| crystal | symmetry | method | remark | result | measured |
|---|---|---|---|---|---|
| ordered Hf0.5Zr0.5P | No. 187 | r2SCAN | metallic, and in good metals electrons carry most of the heat | ratio of bulk modulus to shear modulus 1.67; longitudinal sound velocity 5.94 km/s; shear sound velocity 3.42 km/s; average sound velocity 3.80 km/s; T_D 429 K; κ_min 1.0 W m⁻¹ K⁻¹ | - |
| tetragonal urea (carbamide) | - | r²SCAN+rVV10 | - | Bader volume averaged over C sites 4.1 Å^3; Bader volume averaged over H sites 2.9 Å^3; Bader volume averaged over O sites 17.1 Å^3; Bader volume averaged over N sites 17.5 Å^3 | - |
| CrNa2Rh2Se6 | No. 12 | r2SCAN | - | magnetisation μ_0M 0.11 T; Fermi-level spin polarization 26 % | - |
| In2Mg4PtRh | No. 187 | r2SCAN | - | shear elastic modulus 28.4 GPa; E 76.7 GPa; negative ratio of transverse to axial strain 0.35; mass per unit volume 6.68 g/cm3; bulk modulus B 84.0 GPa; universal anisotropy index (5G_V/G_R + K_V/K_R − 6) 0.83 | - |
| Ba(IO3)2 | C2/c | r2SCAN | - | hull distance 0.0 meV atom⁻¹; crystal binding energy relative to isolated atoms 3.54 eV per atom; mass per unit volume 4.81 g/cm3; formation energy with SOC -1.126 eV per atom | density 5.23 g/cm³ (293 K), formation enthalpy -1027 kJ/mol (298 K) |
| CoNbNi6 | No. 12 | r2SCAN | - | magnetisation μ_0M 0.50 T; Fermi-level spin polarization -39 % | - |
| ZnMnF4 | C2/c | r²SCAN+U | - | energy separation to the next valence band of the same spin 0.45 eV | - |
| ulexite (NaCaB5O6(OH)6·5H2O) | - | r²SCAN+rVV10 | - | effective density of states for holes at room temperature 1.1e+21 cm^-3; energy separation between the two highest valence bands 0.02 eV | - |
| Ba2CaIn2Bi4 | C2/m | r²SCAN+rVV10 | - | g(E_F) 0.20 per eV per atom | - |
| I6NaRb2Sc | No. 225 | r²SCAN+rVV10 | - | heat of formation -1.5 eV per atom | - |
| CuO2Pd | No. 47 | r²SCAN+U | - | Cu 3d partial density of states at the Fermi level per eV per Cu atom 0.022; Pd 4d partial density of states at the Fermi level per eV per Pd atom 0.33; O 2p partial density of states at the Fermi level per eV per O atom 0.063 | - |
| KO8SbV2 | No. 62 | r²SCAN shifted to the HSE06 gap | - | refractive index n (λ → ∞) 1.91; high-frequency dielectric constant 3.64; refractive index at 589 nm 1.96; long-wavelength birefringence 0.078; double refraction for 589 nm light 0.082; Abbe number 26 | - |
| Ga2Mg7Pd2 | No. 12 | r2SCAN | - | plasma frequency 5.29 eV; root-mean-square Fermi velocity 8.34 ×10⁵ m/s; product of electrical resistivity ρ and carrier mean free path λ 15.8 ×10⁻¹⁶ Ω m²; minimum unscreened plasma frequency 4.78 eV; largest principal plasma frequency 5.65 eV; best-axis ρλ 14.2 ×10⁻¹⁶ Ω m² | - |
| InTa4 | No. 12 | r2SCAN | - | C46 26.8 GPa | - |
| VP2O7 | P21 | r²SCAN+U shifted to the HSE06 gap | - | direct absorption edge (α = 1 μm⁻¹) 2.96 eV; calculated absorption onset relative to the band gap 0.17 eV; direct absorption edge (α = 10 μm⁻¹) 4.11 eV; α_dir(589 nm) 0.00 per μm; ideal solar conversion efficiency of a 0.5 micron thick PV cell without phonon-assisted absorption 4.3 % | - |
| AlMg8Zn2 | No. 71 | r2SCAN | - | compression modulus 47 GPa | - |
| LaPdRuSi2 | No. 119 | r2SCAN | - | L* (CIELAB colour) 75; CIE 1976 a* coordinate 4; b* (CIELAB color) 8; CIELAB chroma C* 9 | - |
| Bi3Pr5 | No. 193 | r²SCAN+rVV10 | - | average Bader charge of Pr 1.02 e; average Bader charge of Bi -1.70 e | - |
| Pd3Ge | Pm-3m | r2SCAN | - | real part of the dielectric function at 633 nm -2.9; ε″(633 nm) 49 | - |
| La2O4Sr | No. 63 | r2SCAN | - | electron density-of-states effective mass 0.94 m₀; effective density of states in the conduction band at room temperature 2.3e+19 cm^-3; energy separation between the two lowest conduction bands 0.17 eV; hole mass 2.3 m₀; valence band DOS mass 5.5 m₀; effective density of states for holes at room temperature 3.3e+20 cm^-3 | - |
| elemental tantalum | No. 194 | r2SCAN | - | 450 nm reflectance 63 %; 550 nm reflectance 61 %; 633 nm reflectance 59 %; 650 nm reflectance 59 % | - |
| LaCuMg2S4 | Cmcm | r2SCAN | - | distance between the nearest copper and sulfur atoms 2.27 Å; distance between the nearest magnesium and sulfur atoms 2.53 Å; distance between the nearest lanthanum and sulfur atoms 2.88 Å | - |
| Al2Rh3Ti | No. 123 | r2SCAN | elastically unstable | C11 168 GPa; C12 267 GPa; C13 167 GPa; C33 333 GPa; C44 96.0 GPa; C66 114 GPa | - |
| Au3Ba6F | No. 36 | r2SCAN | - | DOS at the Fermi level (SOC included) 0.86 per eV per atom | - |